First-principles data

Crystal, Symmetry, System, Theory, Remark, Result
orthorhombic Ta₃O₂ (tantalum oxide), "Aem2, orthorhombic", -, PBE, -, DOS within ~0.4 eV of EF 0.178 states/eV per atom
rhombohedral CuPb₄Se₄S₄, "R3m, rhombohedral", "under biaxial strain of +2.4% in the (0001) plane, other dimensions fixed", PBE+D3, -, DOS within ~0.4 eV of EF 0.518 states/eV per atom
trigonal Pd₂CuSn intermetallic, "P3m1, trigonal", 8 GPa, r2SCAN, -, DOS within ~0.4 eV of EF 0.450 states/eV per atom
tetragonal Fe₃Co₂Ni₇ intermetallic, "P4̄m2, tetragonal", (001) plane strained biaxially by +2.4%, r2SCAN, -, DOS within ~0.4 eV of EF 0.536 states/eV per atom; spin polarization around the Fermi energy -48.78 %; largest atomic spin magnetic moment 3.081 Bohr magnetons; elastic strain energy 7.506 meV per atom; average in-plane stress (tensile positive) 4.476 GPa
trigonal Sn₂Si₄C₅Ge, "P3m1, trigonal", (0001) plane strained biaxially by -1%, LDA, -, DOS within ~0.4 eV of EF 0.159 states/eV per atom
Mo3Nb3CN5, P4mm, on the lattice of Ta3Nb3CN5, rev-vdW-DF2, -, DOS within ~0.4 eV of EF 0.489 states/eV per atom
VMoN2, P-3m1, -, r2SCAN, doubtful: the cell's symmetry or starting geometry may have kept it from a lower structure, DOS within ~0.4 eV of EF 0.458 states/eV per atom
trigonal HfZrTiN₃ (hafnium zirconium titanium nitride), "P3m1, trigonal", (0001) plane strained biaxially by +1.6%, PBEsol, -, DOS within ~0.4 eV of EF 0.347 states/eV per atom; elastic strain energy 8.581 meV per atom; average in-plane stress (tensile positive) 7.636 GPa